At the scalar-relativistic r2SCAN level, a pair of neutral H and B atoms in vacuum (lowest-lying state found, unrestricted orbitals) shows a ⟨S²⟩ value at R = 0.25 Å of 0.00, a ⟨S²⟩ value at R = 0.3 Å of 0.00, a ⟨S²⟩ value at R = 0.35 Å of 0.00, a ⟨S²⟩ value at R = 0.4 Å of 0.00, a ⟨S²⟩ value at R = 0.45 Å of 0.00 and a ⟨S²⟩ value at R = 0.5 Å of 0.00.
According to BEEF-vdW on rev-vdW-DF2 geometries, an ordered monolayer of the carboxylic acid C7HF5O2 (R-COOH → RCOO* + ½ H2, R = pentafluorophenyl) on bare (111)-oriented copper surface (1-molecule cell, 3.04 molecules/nm²) (remark: not checked against measurements) has a SAM formation energy per molecule vs the unfunctionalized surface and gas-phase precursor (negative if exothermic) of -0.70 eV and a work function of the bare surface of 4.97 eV.
At the transition-state theory on r2SCAN+rVV10 level, the ligand transfer F* + Hhfac → hfac* + HF, which hands hfac to a top Si atom (originally bonded to 3 O and 1 F) on α-cristobalite SiO2(101) with 4.9 F per nm² (1.63 nm² cell) (remark: this method missed its lab check on barriers; the products lie above the transition state) shows a lg(r/s⁻¹) per free surface site at 150 °C, starting from the gas at a pressure of 1 Torr of -9.7, a lg(r/s⁻¹) per free surface site at 250 °C, starting from the gas at a pressure of 1 Torr of -8.1, a lg(r/s⁻¹) per free surface site at 350 °C, starting from the gas at a pressure of 1 Torr of -6.9, a log10 of the rate constant (s⁻¹) from the adsorbed state at 150 °C of -2.7, a log10 of the rate constant (s⁻¹) from the adsorbed state at 250 °C of 0.0 and a log10 of the rate constant (s⁻¹) from the adsorbed state at 350 °C of 1.8.
According to HSE06//r2SCAN+rVV10, the removal of one surface atom as SiCl4(g) on Si(111) terminated with 1 ML H (one per top Si atom) and loaded with 5.2 HCl/nm² (1.15 nm² slab cell) (remark: not checked against measurements; a rebuilt layer, which a real surface needn't reach; an upper bound) has an energy cost of removal at the easiest site found, with any ligands abstracted from the surface of 0.94 eV.
At the transition-state theory on HSE06-D3(BJ)//r2SCAN+rVV10 level, the ligand transfer F* + Ga(NMe2)3 → NMe2* + GaF(NMe2)2, which hands NMe2 to a top Hf atom (originally bonded to 6 F) on (100) HfF₄ (1.52 nm² slab cell) (remark: r2SCAN+rVV10 missed its lab check on barriers; a higher saddle may lie on the way; a lower path may exist; the products lie above the transition state) shows a log10 of the rate constant (s⁻¹) from the adsorbed state at 150 °C of 1.9, a log10 of the rate constant (s⁻¹) from the adsorbed state at 250 °C of 3.9 and a log10 of the rate constant (s⁻¹) from the adsorbed state at 350 °C of 5.2.
At the RPBE level, Cl substituting for Ru at the coincidence interface of RuAl(110) with Ta-terminated WC-type TaN(0001) (solute coverage 1 atom per 1.51 nm², 6:10 coincidence cell, 24.7° rotation, TaN strained 1.6% and -0.5%) (remark: the same calculation in r2SCAN missed its lab check; an idealized interface, with no sites tried inside the TaN; the conductor would break within itself first) shows a Rice-Wang ΔW_sep per solute, solute retained on the cleaved RuAl surface (< 0 embrittling) of -3.93 eV.
According to r2SCAN+rVV10, the reaction [C6H6N]* + HfCp2Me2 → Me* + [C6H6N]Hf(C5H5)2Me (HfCp2Me2 = bis(cyclopentadienyl)dimethylhafnium) at a full inhibitor layer of aniline (bound by aniline + OH* → C6H6N* + H2O; 4.2 per nm²) on non-crystalline HfO₂ with 6.7 surface OH groups per square nanometer (in-plane cell area 1.19 nm²) (remark: one patch of a glass that a learned potential made) has a smaller reactive Hf-N separation at the transition state of 2.57 Å, a longer active Hf-N distance in the transition state of 2.85 Å, a smaller reactive C-Hf separation at the transition state of 2.35 Å and a longer active C-Hf distance in the transition state of 2.62 Å.
According to optB88-vdW//rev-vdW-DF2, NHNH adsorbed on Ru(0001) (remark: the same calculation in rev-vdW-DF2 missed its lab check) has an adsorption energy E_ads (negative = bound) of -2.50 eV and a formation energy referenced to gas-phase NH₃ and H₂ of 0.67 eV.
At the r2SCAN+rVV10 level, monoclinic (P21/c) HfO2 with Al on 6.25% of the cation sites and Ta on 6.25% of the cation sites (stress-free, one quasi-random Hf28Al2Ta2O64 cell) shows a lattice angle β of 99.0 deg and a volume/cation of 33.80 Å^3.
According to DFT-r2SCAN, an In atom (neighbours O at 2.06, 2.09, 2.10, 2.10 and 2.32 Å; nearest metal Zn at 2.85 Å; 2.62 Å from the defect) at interstitial H (charge 0; as H on metal; nearest metals Zn at 2.2 Å, In at 2.5 Å, In at 2.6 Å, In at 2.9 Å and Zn at 3.0 Å) in In-Zn-O in the amorphous phase (In:Zn at. ratio 1:2) (remark: a learned potential made the glass; the structure isn't a minimum in HSE06; this form is never the stable one in HSE06) has a s-orbital spin population in the atom's PAW sphere of -0.003 electrons, a n_p↑ − n_p↓ within the atomic PAW sphere of -0.003 electrons and a spin-up minus spin-down d occupation in the atom's PAW sphere of 0.001 electrons.
According to PBEsol ΔSCF on r2SCAN+rVV10 geometries, a surface Al atom (bonded to 6 Ni and 2 Al, and to 2 F and N of the adsorbate; 0.4 Å above the adsorbate-free surface's top heavy atom) beside reacted NF3 (split into N (on Al and Ni) and 3 × F (on Al)) on clean NiAl(110) surface (adsorption density 1.08 nm⁻²) (remark: its lab check passed, but had no case like this; its calibration, in a metal, may not carry over; other products may be lower) has an E_B(Al 2p3/2) (E_F = 0, calibrated to one experimental line) of 73.93 eV.
At the LAK on r2SCAN geometries level, gallium-doped germanium (Fd-3m) with a substitutional dopant concentration of 3.4×10²⁰ cm⁻³ (0.781 at.%) (periodically repeated neutral dopants, lattice constants fixed at the undoped r2SCAN values, no SOC, L-point conduction band edge) (remark: not checked against measurements) shows an ε_v − ε_F of 0.206 eV and an E_C − E_F of 0.933 eV.
According to LAK on r2SCAN geometries, an O atom (bonded to 1 In and 2 Ga; 2.62 Å from the defect) at an O vacancy holding one H (charge -1; as H on metal; the missing O was bonded to 2 In and 1 Ga; nearest metals In at 1.4 Å, In at 1.8 Å, Ga at 2.3 Å, Zn at 3.4 Å and Zn at 3.4 Å) in non-crystalline In–Ga–Zn oxide with [In]:[Ga]:[Zn] = 1:3:2 (remark: such values missed their lab check; a learned potential made the glass; metals trap two of the electrons, and in HSE06 such forms are almost never as stable as charge +1) has an oxygen-17 quadrupolar coupling C_Q of -5.79 MHz.
According to ωB97M(2) with measured sublimation enthalpies and rev-vdW-DF2's formation energy of the solid, the net deposition reaction TiF₄ (g) + 4 SiH₄ (g) -> TiSi₂ (s) + 2 SiF₂ (g) + 8 H₂ (g) (remark: the same calculation in ωB97M-V missed its lab check) has a reaction enthalpy at 298 K of 0.85 eV.
At the LDA on r2SCAN+rVV10 geometries level, a short-circuited Hf(0001)/wurtzite GaN(0001)/Hf(0001) capacitor (8 cation planes thick, hcp Hf strained to fit the film, single domain) (remark: not checked against measurements; an interface reacted) shows a normal component of the electric field within the film (negative if directed against the polarisation) of 6.3 MV/cm.
At the r2SCAN+rVV10 level, the etch step (*Si)2SiF2 + HF(g) → (*Si)SiF3 + *SiH (HF breaking the Si-Si back bond; once the site has reacted with 1 HF) on Si₀.₅Ge₀.₅(100)(2×1) with two H per dimer (one on each atom) (Si site, nearest neighbors before the step: F 1.60 Å, F 1.61 Å, Si 2.34 Å, Si 2.35 Å, bond broken: 2.35 Å, cell area: 1.22 nm²) (remark: not checked against measurements; one random arrangement of the alloy) shows an adsorption energy ΔE_ads of the unreacted species (more negative = more strongly bound) of -0.32 eV and an energy of the product state with respect to the non-interacting reactants of -1.30 eV.